Calculations on RbK2TlI4 (P2/m) with HSE06 yield a Debye characteristic temperature from elastic data of 111.4 K.
With HSE03, we obtain for La6Tl4AlGa (C2/m) a N(E) within ~0.4 eV of EF of 0.594 states/eV per atom and an enthalpy of mixing ΔH_mix from the P-3m1 end members La3Tl2Ga and La3Tl2Al of -0.318 meV per atom.